Compound; Symmetry; Case; Method; Remark; Result
GaSiO₃; P-31m; +2.25% shear strain between [1-100] and [0001]; r2SCAN; -; "hole conductivity effective mass (directional harmonic mean) 0.604 mₑ; total energy per atom referenced to zero strain 0.679 meV per atom; stress in shear 0.962 GPa"
Na₂LiSbTe₄; I-4; -; WC; doubtful: the gap is so narrow that the bands may be inverted; hole conductivity effective mass (directional harmonic mean) 0.642 mₑ
CaMg₅As₄; P-3m1; -1% biaxial strain in the (0001) plane; LDA; -; "hole conductivity effective mass (directional harmonic mean) 0.216 mₑ; total energy per atom referenced to zero strain 1.904 meV per atom; mean in-plane stress (negative in compression) -1.431 GPa"
C₁₀H₇Sb₃; P-1; -; rVV10; doubtful; hole conductivity effective mass (directional harmonic mean) 0.714 mₑ
CdZn3S2Se2; Pmm2; -; LDA; -; hole conductivity effective mass (directional harmonic mean) 0.295 mₑ
rhombohedral perovskite BiAlO₃; -; -; r2SCAN+rVV10; -; hole conductivity effective mass (directional harmonic mean) 1.730 mₑ
MgTa₂O₆ (magnesium ditantalate); P4₂/mnm; -4.5% biaxial strain in the (001) plane, other dimensions held; SCAN+rVV10; -; hole conductivity effective mass (directional harmonic mean) 1.682 mₑ
Sc₂In₂N₃F₃; C2; -; LAK; doubtful; hole conductivity effective mass (directional harmonic mean) 2.835 mₑ
ordered Sn₀.₈Ge₀.₂Se; I4; -; MS2; doubtful; hole conductivity effective mass (directional harmonic mean) 0.188 mₑ
Hf₂SnSe₆; C2/m; -; rev-vdW-DF2; doubtful: the gap is so narrow that the bands may be inverted; hole conductivity effective mass (directional harmonic mean) 0.306 mₑ
Sr₃Ga₃Si₂SbO₁₄; P321; -; PBEsol; doubtful; hole conductivity effective mass (directional harmonic mean) 4.439 mₑ
Ga₅N₂P₂As; Imm2; +2% uniaxial strain along [010], other dimensions held; r2SCAN; doubtful; hole conductivity effective mass (directional harmonic mean) 0.187 mₑ
CaS₂C₂O₆F₆; R-3; -; PBEsol+D3(BJ); doubtful; hole conductivity effective mass (directional harmonic mean) 5.091 mₑ
SnTiBr6; Fm-3m; -; MGGAC; -; "hole conductivity effective mass (directional harmonic mean) 0.304 mₑ; median optical transition energy E_med 3.062 eV"
Sc₂VAsO₈; I-4; +2% uniaxial strain along [001]; r2SCAN; doubtful; hole conductivity effective mass (directional harmonic mean) 2.573 mₑ
ordered CaHf₀.₅Ti₀.₅O₃; P4/mbm; -; PBEsol; doubtful; hole conductivity effective mass (directional harmonic mean) 0.756 mₑ